formula & space group & functional & remark & result \\
\hline
zinc-blende MgS & - & PBEsol & - & shear modulus (VRH average) 18.35 GPa; Hill-averaged Young's modulus 49.84 GPa; second-order elastic constant C$_{11}$ 71.43 GPa; second-order elastic constant C$_{12}$ 52.03 GPa; second-order elastic constant C$_{44}$ 28.08 GPa; VRH Poisson's ratio 0.358 \\
Ba3Sr2Ca & Cmmm & r²SCAN+SOC & doubtful: it includes the strain energy of another functional's geometry & heat of formation 0.03 eV per atom \\